At the r2SCAN+rVV10 level, BaSi₃Zn [No. 62] shows a magnetic moment of 0.0 μB per atom.

At the r2SCAN+U+rVV10 level, AlBiNi₂O₆ [No. 4] (remark: the magnetic order is undecided) shows a magnetic moment of 0.0 μB per atom.

At the r2SCAN+rVV10 level, Cu₂SnTaTe₅ [No. 15] shows a magnetic moment of 0.0 μB per atom.

According to r2SCAN, Co₃NaO₁₂Ru₄ [No. 204] has a magnetic moment of 0.0 μB per atom.

At the r2SCAN level, FeN₂Na₃ [No. 206] shows a magnetic moment of 0.0 μB per atom.

According to r2SCAN, SrRuO5 [P-1] has a magnetic moment of 0.0 μB per atom.

At the r2SCAN level, Ag₂O₄ScY [No. 162] shows a magnetic moment of 0.0 μB per atom.

According to r2SCAN+rVV10, Bi2InTe3 [C2/m] has a magnetic moment of 0.0 μB per atom.

At the r2SCAN+rVV10 level, ScMn3P3 [R3m] shows a magnetic moment of 0.0 μB per atom.

At the r2SCAN+rVV10 level, Al₂BiO₅ [No. 4] shows a magnetic moment of 0.0 μB per atom.

At the r2SCAN level, MnSiZr [No. 189] shows a magnetic moment of 0.9 μB per atom.

At the r2SCAN+rVV10 level, AuFeSe₃Zn [No. 4] shows a magnetic moment of 0.0 μB per atom.

According to r2SCAN+U, MnO₂Ti [No. 141] has a magnetic moment of 0.8 μB per atom.

According to r2SCAN, β-CSi has a magnetic moment of 0.0 μB per atom.

At the r2SCAN level, Ag₂Cs₁₂S₅ [No. 139] shows a magnetic moment of 0.0 μB per atom.

According to r2SCAN, AlCMoY [No. 13] has a magnetic moment of 0.0 μB per atom.